compound	space group	system	functional	remark	result	experiment
the gas-phase dissociation V(NMe2)2⁺ → V(NMe2)⁺ + NMe2	-	-	ωB97M-V//ωB97X-D3(BJ)	not checked against measurements	E$_{diss}$ at 0 K 3.15 eV	-
H-covered Ru(0001) (θ = 1 ML, fcc sites)	-	surface Ru atom (bonded to 2 H and 9 Ru; level with the adsorbate-free surface's top heavy atom) beside reacted ClF3 (split into ClF2 (on Ru) and F (on Ru)), θ = 0.99 nm⁻²	r2SCAN ΔSCF on r2SCAN+rVV10 geometries	its lab check passed, but had no case like this; other products may be lower	binding energy E$_{b}$ of the ruthenium 3d5/2 level with respect to the Fermi energy after calibration to one experimental line 279.71 eV; Ru 3d5/2 binding energy shift relative to the substrate peak -0.28 eV; initial-state Ru 3d5/2 chemical shift referenced to the substrate signal -0.22 eV; ΔBE_final(Ru 3d5/2) vs. substrate peak -0.06 eV	-
T-phase (P42/nmc) Hf$_{0.5}$Zr$_{0.5}$O$_{2}$ (110) film with 4 layers of metal ions and vacuum on both sides	-	indexed on a 3.6 × 3.6 × 5.2 Å cell, Hf and Zr in alternate planes, in-plane lattice relaxed, with areas as cut, bare, held to its symmetry	one-shot HSE06 on r2SCAN+rVV10 orbitals and geometries	not checked against measurements; keeps its phase only while its symmetry is held	surface formation energy (mean of both faces) 1.94 J m⁻²; total energy relative to the bulk m-phase (P21/c) 921.2 meV per cation	-
isolated system of one neutral selenium atom and one neutral tantalum atom	-	lowest-energy state found, separate α and β spatial orbitals	scalar-relativistic r2SCAN	-	⟨S²⟩ at 1.4 Å 3.76; ⟨S²⟩ at 1.5 Å 1.38; ⟨S²⟩ at 1.6 Å 1.31; ⟨S²⟩ at 1.8 Å 1.30; ⟨S²⟩ at 2 Å 1.35	-
intermetallic SrMg	Pm-3m	at the r2SCAN equilibrium geometry	LAK + Boltzmann transport with a constant mean free path	the same calculation in r2SCAN missed its lab check	ordinary Hall coefficient R$_{0}$ in the weak-field limit at 295 K (negative for electron-like carriers) 0.981 ×10⁻¹⁰ m³/C	-
clean Si(001)-2×1, with one Ga atom just under the site	-	reaction PH3(g) → PH2* + H* (dissociative adsorption) at the two atoms of one dimer (bare Si and bare Si), 2.36 nm² cell	HSE06-D3(BJ)//r2SCAN+rVV10	not checked against measurements	E(product) − E(separated reactants) -2.34 eV	-
Si-Si bond cleavage in Si(SiH$_{3}$)F$_{2}$-SiH$_{3}$ (a cluster model of silicon) by HCl in aqueous solution	-	3 extra explicit H2O, [preassociated etchant] = 1 M, associative mechanism	ωB97M-V/SMD//B3LYP-D4	this method missed its lab check	electronic part (gas phase) of the Gibbs activation barrier at 25 °C 96.4 kJ mol⁻¹; continuum solvation contribution to the Gibbs energy of activation at 25 °C -21.4 kJ mol⁻¹; ΔZPVE term in ΔG‡ (25 °C) -9.7 kJ mol⁻¹; thermal enthalpy part of the Gibbs energy barrier at 25 °C 4.5 kJ mol⁻¹; contribution of the entropy of activation to ΔG‡ at 25 °C (−TΔS‡) 42.9 kJ mol⁻¹	-
gas-phase reaction TaCl4(NEtMe) → TaHCl4 + MeN=CHMe	-	-	PBE0-D3(BJ)	not checked against measurements	298 K reaction enthalpy 197.5 kJ mol⁻¹; entropy of reaction, ΔS$_{rxn}$ (T = 298 K, P = 1 bar) 170 J/(mol K)	-
bond-cleaving attack of F⁻ in water on the Ge–N bond of Ge(OH)$_{3}$-NHGe(OH)$_{3}$ (a model cluster for an oxidized Ge nitride surface)	-	associative pathway, 3 additional explicit waters, etchant concentration 1 mol/L	r2SCAN-D4/SMD//B3LYP-D4	this method missed its lab check	TS4 Gibbs energy ΔG referenced to the separate reactants at 25 °C (Ge–N bond rupture) 17.1 kJ mol⁻¹; Gibbs free energy of the product complex relative to the separated reactants at 25 °C -26.1 kJ mol⁻¹	-
gaseous HfCpF	-	name: (cyclopentadienyl)fluorohafnium	CCSD(T)//ωB97X-D3(BJ)	not checked against measurements; not a one-electron transition, so may not be a spectrum's first strong band	IP_vert 6.78 eV	-
C replacing Si at the (114)[1-10] STGB in C11b WSi$_{2}$	-	Γ = 1/0.82 atoms/nm²	DFT-r2SCAN	not checked against measurements	ΔW$_{sep}$ per solute atom (Rice-Wang), solute at the most stable site of either fracture surface, negative for embrittlement -0.61 eV; work of separation with solute minus that without, per area (solute at the most stable site of either fracture surface) -0.12 J m⁻²; fracture-surface segregation energy, lowest over the sites of both surfaces, relative to substitutional solute in bulk WSi$_{2}$ (negative = attractive) -3.14 eV	-
isolated system of one neutral fluorine atom and one neutral selenium atom	-	zero of energy at infinitely separated atoms, lowest electronic state obtained	scalar-relativistic PBE0	not checked against measurements	energy relative to the separated atoms at R = 0.15 Å 10194.2 eV; energy relative to the separated atoms at R = 0.2 Å 5876.2 eV; energy relative to the separated atoms at R = 0.25 Å 3774.8 eV; energy relative to the separated atoms at R = 0.3 Å 2489.1 eV; energy relative to the separated atoms at R = 0.35 Å 1687.8 eV; energy relative to the separated atoms at R = 0.4 Å 1179.5 eV	-
wurtzite AlN with Ca on 16.7% of the cation sites and Si on 16.7% of the cation sites	-	stress-free, one quasi-random Al32Ca8Si8N48 cell, uniform polarization reversal through the layered hexagonal structure	DFT-r2SCAN	the same calculation in r2SCAN+rVV10 missed its lab check; real films switch at far lower fields	intrinsic coercive field for forward switching, from the steepest slope of the energy path 39.5 MV/cm; ideal coercive field from the steepest point of the switching energy profile, backward 40.2 MV/cm	-
VSi$_{2}$ (vanadium disilicide)	P6$_{2}$22	(10-10) facet, outer planes as cut: V/Si2/Si/V2 at depths of 0.0/0.6/1.3/2.0 Å	rev-vdW-DF2	not checked against measurements	vacuum work function 4.06 eV	VSi2 (P6222): work function = 3.2 eV (298 K)
glassy Ga$_{2}$O$_{3}$	-	Ga atom (neighbours O at 1.86, 1.87, 1.95 and 2.17 Å; H at 1.57 Å; nearest metal Ga at 2.85 Å; 1.58 Å from the defect) at interstitial H (charge -1; as H on metal; nearest metals Ga at 1.6 Å, Ga at 2.8 Å, Ga at 2.9 Å, Ga at 3.0 Å and Ga at 3.2 Å)	LAK on r2SCAN geometries	such values missed their lab check; a learned potential made the glass; usually not the lowest form at this charge	gallium-71 quadrupolar coupling C_Q -20.7 MHz; quadrupolar asymmetry 0.83	-
a-InGaZnO (In:Ga:Zn = 5:1:3)	-	O atom (neighbours Ga at 1.83 Å (which has 4 O), Zn at 1.92 Å (4 O), In at 2.12 Å (5 O)), quenched structure 2, no defects, broadening of 1 eV, energy axis shifted so the ZnO peak matches experiment	LAK with a full core hole on r2SCAN geometries	not checked against measurements; a learned potential made the glass	O K-edge absorption intensity at the top of peak 1 of 3 (as a cross section) 1.09 Mb; O K-edge absorption cross section at the 2nd of 3 peaks 0.91 Mb; σ$_{peak}$ (O K-edge XAS, peak 3 of 3) 0.37 Mb	-